Simulation summary

HfZrO4 (HZO) [I41/a, No. 88] / GGA-PBE / calculated electronic band gap: 4.33 eV
HfSn3F10 [Pmmm, No. 47], at 12 gigapascals / GGA-PBE / calculated Eg (direct): 2.285 eV
Fe2Si (diiron silicide) [P63/mmc, No. 194] / r²SCAN / largest atomic spin magnetic moment: 2.472 μ_B
CdSc3C [Pm-3m, No. 221] / PET-MAD-S 1.6 (machine-learned potential) / lowest q = 0 optical phonon frequency ν_opt (minus sign if imaginary): 142.4 1/cm
TaP [P-6m2], on the lattice of MoP / GGA-PBE / mean distance to the closest neighbouring atom: 2.461 Å / average nearest-neighbor distance at the 6-coordinate Ta site: 2.461 Å
InAl6PAs6 [Imm2] / GFN1-xTB (tight binding) / volume: 22.2 A^3/atom
GaYSc3N5 [Cm, No. 8] / PET-OMat-S (machine-learned potential) / K0: 167 GPa
AgIn [Pm], +1.6% biaxial strain in the (001) plane, other dimensions held / GGA-PBEsol / elastic strain energy: 4.851 meV/atom / average in-plane stress (tensile positive): 2.328 GPa